Calculated properties

Al<sub>2</sub>Ga<sub>2</sub>P<sub>3</sub>N (space group Fmm2) / optB88-vdW (remark: doubtful: it includes the strain energy of another functional's geometry) / energy of mixing from GaAlP2 and GaAlN2 in the P-4m2 structure: 104.6 meV/atom